DFT results

1. AsSeI [No. 156]: derived from diffusion Monte Carlo on cohesion (with LDA's fixed nodes, against r²SCAN+rVV10) lowering of the cohesive energy by diffusion Monte Carlo 0.26 eV per atom